When OsP4 (C2221) is calculated with r2SCAN meta-GGA, the energy of formation is -0.43 eV per atom.
When tetragonal In4GeS3 (I4/mmm) is calculated with r2SCAN meta-GGA, the energy of formation is -0.44 eV per atom.
When hexagonal TlMgEr (P-62m) is calculated with r2SCAN meta-GGA, the energy of formation is -0.41 eV per atom.
When rhombohedral ordered In0.5Ga0.5As0.5P0.5 (R3m) is calculated with r²SCAN+rVV10, the energy of formation is -0.40 eV per atom.
We ran vdW-DF3-opt2 on HfS5 (Cmcm) and found that its energy of formation is -0.74 eV per atom.
When orthorhombic ordered Mg0.75Cd0.25O (Cmmm) is calculated with HSE06 hybrid DFT, the energy of formation is -2.28 eV per atom.
When Sc2Pt4GaGe (P4/mmm) is calculated with r2SCAN meta-GGA, the energy of formation is -0.95 eV per atom.
We ran r2SCAN meta-GGA on Y2IrO6 (P21/c) and found that its energy of formation is -2.47 eV per atom.
Measurements on La2O3 (P-3m1) find a formation enthalpy of -1793.7 kJ/mol (A-type, 298 K). We ran r²SCAN+rVV10 on hexagonal lanthanum(III) oxide and found that its energy of formation is -3.74 eV per atom.
We ran HSE06+D3 on Ba2GeP2 (P21/c) and found that its energy of formation is -1.05 eV per atom.
We ran r2SCAN meta-GGA on tetragonal FeMn3 (P4/mmm) and found that its energy of formation is 0.05 eV per atom.
We ran r2SCAN meta-GGA on BiCo2O6 (P-31m) and found that its energy of formation is -1.10 eV per atom.